DFT results

Calculations on triclinic Br9Nb3Sr (P-1, no. 2) with DFT (r2SCAN) yield a volume per atom of 31.2 Å³/atom.
With DFT (r2SCAN), we obtain for monoclinic FeIr5La4 (C2/m, no. 12) a volume per atom of 21.7 Å³/atom.
With DFT (PBEsol), we obtain for tetragonal CGe2Sc4 (I4/mmm, no. 139) a volume per atom of 18.5 Å³/atom.
Calculations on Pm29CdN29S (P4/m) with DFT (r2SCAN) yield a volume per atom of 16.7 Å³/atom.
Calculations on trigonal Br2Cd3I6Sn2Te (P-3m1, no. 164) with r2SCAN+rVV10 yield a volume per atom of 34.7 Å³/atom.
With DFT (r2SCAN), we obtain for orthorhombic Ag2BaHfS4 (I222, no. 23) a volume per atom of 25.3 Å³/atom.
With r2SCANh, we obtain for rhombohedral Al6Mg11O32Ti6 (R-3m, no. 166) a volume per atom of 10.3 Å³/atom.
Calculations on trigonal GaS3Sc (P31c, no. 159) with r2SCAN+rVV10 yield a volume per atom of 21.9 Å³/atom.
Calculations on Tc5FeRh2 (Amm2) with DFT (r2SCAN) yield a volume per atom of 13.7 Å³/atom.
With DFT (r2SCAN), we obtain for orthorhombic Co3Ga4 (Amm2, no. 38) (ISPIN = 1) a volume per atom of 12.6 Å³/atom.
Calculations on NaSc36As32Te8 (R-3m) with r2SCAN+rVV10 yield a volume per atom of 22.2 Å³/atom.
Calculations on monoclinic RhSe4Ti2 (C2/m, no. 12) with DFT (r2SCAN) yield a volume per atom of 19.1 Å³/atom.